{"formula": "adsorbate-free Cu(111) against model SiOCH (methylated a-SiO2, 2.8 Si-bound CH3 and 1.4 OH per square nanometre)", "case": "initial uptake of bis(ethylcyclopentadienyl)ruthenium with no inhibitor, precursor supplied at 10 Pa", "xc": "transition-state theory on optB88-vdW//r²SCAN+rVV10 (no better than guessing on published processes)", "remark": "r2SCAN+rVV10 missed its lab check on sticking probabilities; first steps on ideal surfaces, not a film's selectivity; one patch of a glass that a learned potential made; the limits are for a further step that takes 1 s or no time; the slab may have a lower form; this approach missed its lab check on selectivity; uptake on Cu(111) may be too high; uptake on SiOCH may be too high", "lower bound on log10(r_uptake on Cu(111) / r_uptake on SiOCH) at 150 °C": 9.4, "lower bound on log10(r_uptake on Cu(111) / r_uptake on SiOCH) at 250 °C": 9.8, "lower bound on log10(r_uptake on Cu(111) / r_uptake on SiOCH) at 350 °C": 7.6, "upper bound on log10 of the uptake-rate ratio, Cu(111) to SiOCH, at 150 °C": 18.1, "upper bound on log10 of the uptake-rate ratio, Cu(111) to SiOCH, at 250 °C": 13.2, "upper bound on log10 of the uptake-rate ratio, Cu(111) to SiOCH, at 350 °C": 10.4}